Formula  Space group  System  Theory  Remark  Result
Hf$_{2}$PdH$_{2}$  No. 139  at the r2SCAN equilibrium geometry  hybrid DFT (HSE06)  -  G/A (ballistic) across (001) 0.806 ×10¹⁵ S/m²; G/A (ballistic) across (100) 0.811 ×10¹⁵ S/m²; G/A (ballistic) across (110) 0.803 ×10¹⁵ S/m²; G/A (ballistic) across (101) 0.828 ×10¹⁵ S/m²; G/A (ballistic) across (111) 0.817 ×10¹⁵ S/m²
rutile platinum(IV) oxide  -  at the r2SCAN equilibrium geometry  LAK  it has a gap, or nearly one, in some functional, so may be no metal; the lattice has imaginary phonons at 295 K in one or more functionals  G/A (ballistic) across (001) 0.116 ×10¹⁵ S/m²; G/A (ballistic) across (100) 0.120 ×10¹⁵ S/m²; G/A (ballistic) across (110) 0.113 ×10¹⁵ S/m²; G/A (ballistic) across (101) 0.118 ×10¹⁵ S/m²; G/A (ballistic) across (111) 0.118 ×10¹⁵ S/m²
CaCu$_{5}$  No. 191  -  TASK  not checked against measurements  G/A (ballistic) across (0001) 0.942 ×10¹⁵ S/m²; G/A (ballistic) across (10$\bar{1}$0) 0.609 ×10¹⁵ S/m²; G/A (ballistic) across (11$\bar{2}$0) 0.625 ×10¹⁵ S/m²; G/A (ballistic) across (10$\bar{1}$1) 0.855 ×10¹⁵ S/m²; ballistic conductance per area, mean over all planes 0.754 ×10¹⁵ S/m²
LaMgGa  No. 189  at the r2SCAN equilibrium geometry  DFT-PBEsol  -  G/A (ballistic) across (0001) 0.0956 ×10¹⁵ S/m²; G/A (ballistic) across (10$\bar{1}$0) 0.0660 ×10¹⁵ S/m²; G/A (ballistic) across (11$\bar{2}$0) 0.0657 ×10¹⁵ S/m²; G/A (ballistic) across (10$\bar{1}$1) 0.0924 ×10¹⁵ S/m²
SrHg  No. 221  at the r2SCAN equilibrium geometry  hybrid DFT (HSE06)  -  G/A (ballistic) across (001) 0.497 ×10¹⁵ S/m²; G/A (ballistic) across (110) 0.561 ×10¹⁵ S/m²; G/A (ballistic) across (111) 0.601 ×10¹⁵ S/m²
ZrCo$_{6}$Ge$_{6}$  No. 191  at the r2SCAN equilibrium geometry  hybrid DFT (HSE06)  -  G/A (ballistic) across (0001) 0.729 ×10¹⁵ S/m²; G/A (ballistic) across (10$\bar{1}$0) 0.312 ×10¹⁵ S/m²; G/A (ballistic) across (11$\bar{2}$0) 0.318 ×10¹⁵ S/m²; G/A (ballistic) across (10$\bar{1}$1) 0.459 ×10¹⁵ S/m²
AuCu3-type YSn$_{3}$  No. 221  at the r2SCAN equilibrium geometry  DFT (r2SCAN)  -  G/A (ballistic) across (001) 0.841 ×10¹⁵ S/m²; G/A (ballistic) across (110) 0.811 ×10¹⁵ S/m²; G/A (ballistic) across (111) 0.805 ×10¹⁵ S/m²
Pd5ZnSe  P4/mmm  r2SCAN structure  DFT (r2SCAN)  -  G/A (ballistic) across (001) 0.306 ×10¹⁵ S/m²; G/A (ballistic) across (100) 0.230 ×10¹⁵ S/m²; G/A (ballistic) across (110) 0.231 ×10¹⁵ S/m²; G/A (ballistic) across (101) 0.254 ×10¹⁵ S/m²; G/A (ballistic) across (111) 0.243 ×10¹⁵ S/m²
MgNi$_{2}$P  No. 62  r2SCAN-optimized geometry, lattice parameters a > b > c  DFT (r2SCAN)  -  G/A (ballistic) across (001) 0.336 ×10¹⁵ S/m²; G/A (ballistic) across (100) 0.217 ×10¹⁵ S/m²; G/A (ballistic) across (010) 0.325 ×10¹⁵ S/m²; G/A (ballistic) across (110) 0.272 ×10¹⁵ S/m²; G/A (ballistic) across (101) 0.317 ×10¹⁵ S/m²; G/A (ballistic) across (011) 0.347 ×10¹⁵ S/m²
hexagonal rhenium diboride  No. 194  at the r2SCAN equilibrium geometry  DFT (r2SCAN)  -  G/A (ballistic) across (0001) 0.895 ×10¹⁵ S/m²; G/A (ballistic) across (10$\bar{1}$0) 0.463 ×10¹⁵ S/m²; G/A (ballistic) across (11$\bar{2}$0) 0.455 ×10¹⁵ S/m²; G/A (ballistic) across (10$\bar{1}$1) 0.577 ×10¹⁵ S/m²
BaRu$_{3}$Sn$_{6}$  No. 63  r2SCAN-relaxed structure, c < a < b  LAK  -  G/A (ballistic) across (001) 0.301 ×10¹⁵ S/m²; G/A (ballistic) across (100) 0.189 ×10¹⁵ S/m²; G/A (ballistic) across (010) 0.0542 ×10¹⁵ S/m²; G/A (ballistic) across (110) 0.182 ×10¹⁵ S/m²; G/A (ballistic) across (101) 0.285 ×10¹⁵ S/m²; G/A (ballistic) across (011) 0.296 ×10¹⁵ S/m²
AuTe2Cl  Cmcm  r2SCAN-optimized geometry with lattice parameters a < c < b  hybrid DFT (HSE06)  without dispersion, so weakly bound layers or chains may lie too far apart; its Fermi surface is small, so slight doping could change this greatly  G/A (ballistic) across (001) 0.0129 ×10¹⁵ S/m²; G/A (ballistic) across (100) 0.0193 ×10¹⁵ S/m²; G/A (ballistic) across (010) 0.00243 ×10¹⁵ S/m²; G/A (ballistic) across (110) 0.0184 ×10¹⁵ S/m²; G/A (ballistic) across (101) 0.0191 ×10¹⁵ S/m²; G/A (ballistic) across (011) 0.0106 ×10¹⁵ S/m²
Nb$_{3}$Rh  No. 223  at the r2SCAN equilibrium geometry  r2SCAN with spin–orbit coupling  -  G/A (ballistic) across (001) 0.480 ×10¹⁵ S/m²; G/A (ballistic) across (110) 0.495 ×10¹⁵ S/m²; G/A (ballistic) across (111) 0.520 ×10¹⁵ S/m²
B33 HfPt  -  r2SCAN-relaxed structure, a < c < b  LAK  the lattice has imaginary phonons at 295 K in one or more functionals  G/A (ballistic) across (001) 0.369 ×10¹⁵ S/m²; G/A (ballistic) across (100) 0.500 ×10¹⁵ S/m²; G/A (ballistic) across (010) 0.390 ×10¹⁵ S/m²; G/A (ballistic) across (110) 0.496 ×10¹⁵ S/m²; G/A (ballistic) across (101) 0.492 ×10¹⁵ S/m²; G/A (ballistic) across (011) 0.379 ×10¹⁵ S/m²
potassium metal  No. 63  r2SCAN-optimized geometry with lattice parameters a < b < c  DFT-PBEsol  in the main functional it relaxed into a higher symmetry  G/A (ballistic) across (001) 0.325 ×10¹⁵ S/m²; G/A (ballistic) across (100) 0.327 ×10¹⁵ S/m²; G/A (ballistic) across (010) 0.326 ×10¹⁵ S/m²; G/A (ballistic) across (110) 0.326 ×10¹⁵ S/m²; G/A (ballistic) across (101) 0.327 ×10¹⁵ S/m²; G/A (ballistic) across (011) 0.326 ×10¹⁵ S/m²
Pd3P  Pnma  r2SCAN structure, axes c < a < b  DFT-PBEsol  -  G/A (ballistic) across (001) 0.460 ×10¹⁵ S/m²; G/A (ballistic) across (100) 0.449 ×10¹⁵ S/m²; G/A (ballistic) across (010) 0.401 ×10¹⁵ S/m²; G/A (ballistic) across (110) 0.452 ×10¹⁵ S/m²; G/A (ballistic) across (101) 0.445 ×10¹⁵ S/m²; G/A (ballistic) across (011) 0.440 ×10¹⁵ S/m²
Lu$_{5}$Ni$_{2}$In$_{4}$  No. 55  r2SCAN-relaxed structure, c < a < b  DFT-PBEsol  -  G/A (ballistic) across (001) 0.468 ×10¹⁵ S/m²; G/A (ballistic) across (100) 0.290 ×10¹⁵ S/m²; G/A (ballistic) across (010) 0.217 ×10¹⁵ S/m²; G/A (ballistic) across (110) 0.282 ×10¹⁵ S/m²; G/A (ballistic) across (101) 0.473 ×10¹⁵ S/m²; G/A (ballistic) across (011) 0.468 ×10¹⁵ S/m²
LiPt  No. 187  at the r2SCAN equilibrium geometry  hybrid DFT (HSE06)  -  G/A (ballistic) across (0001) 0.256 ×10¹⁵ S/m²; G/A (ballistic) across (10$\bar{1}$0) 0.907 ×10¹⁵ S/m²; G/A (ballistic) across (11$\bar{2}$0) 0.955 ×10¹⁵ S/m²; G/A (ballistic) across (10$\bar{1}$1) 0.813 ×10¹⁵ S/m²
MnP-type iridium monosilicide  -  -  DFT-PBEsol  not checked against measurements; the lattice has imaginary phonons at 295 K in one or more functionals  G/A (ballistic) across (111) 0.573 ×10¹⁵ S/m²; ballistic conductance per area, mean over all planes 0.441 ×10¹⁵ S/m²
La3HfBi5  P63/mcm  r2SCAN structure  LAK  without dispersion, so weakly bound layers or chains may lie too far apart  G/A (ballistic) across (0001) 0.271 ×10¹⁵ S/m²; G/A (ballistic) across (10$\bar{1}$0) 0.107 ×10¹⁵ S/m²; G/A (ballistic) across (11$\bar{2}$0) 0.108 ×10¹⁵ S/m²; G/A (ballistic) across (10$\bar{1}$1) 0.236 ×10¹⁵ S/m²
HfOs  No. 221  at the r2SCAN equilibrium geometry  DFT-PBEsol  -  G/A (ballistic) across (001) 0.311 ×10¹⁵ S/m²; G/A (ballistic) across (110) 0.320 ×10¹⁵ S/m²; G/A (ballistic) across (111) 0.324 ×10¹⁵ S/m²
W$_{2}$CoB$_{2}$  No. 71  r2SCAN-optimized geometry with lattice parameters a < b < c  hybrid DFT (HSE06)  -  G/A (ballistic) across (001) 0.561 ×10¹⁵ S/m²; G/A (ballistic) across (100) 0.694 ×10¹⁵ S/m²; G/A (ballistic) across (010) 0.902 ×10¹⁵ S/m²; G/A (ballistic) across (110) 0.749 ×10¹⁵ S/m²; G/A (ballistic) across (101) 0.673 ×10¹⁵ S/m²; G/A (ballistic) across (011) 0.821 ×10¹⁵ S/m²
La$_{3}$Ga  No. 221  at the r2SCAN equilibrium geometry  LAK  the lattice has imaginary phonons at 295 K in one or more functionals  G/A (ballistic) across (001) 0.641 ×10¹⁵ S/m²; G/A (ballistic) across (110) 0.658 ×10¹⁵ S/m²; G/A (ballistic) across (111) 0.664 ×10¹⁵ S/m²
hcp Mg  P63/mmc  r2SCAN structure  DFT-PBEsol  -  G/A (ballistic) across (0001) 0.790 ×10¹⁵ S/m²; G/A (ballistic) across (10$\bar{1}$0) 0.767 ×10¹⁵ S/m²; G/A (ballistic) across (11$\bar{2}$0) 0.777 ×10¹⁵ S/m²; G/A (ballistic) across (10$\bar{1}$1) 0.788 ×10¹⁵ S/m²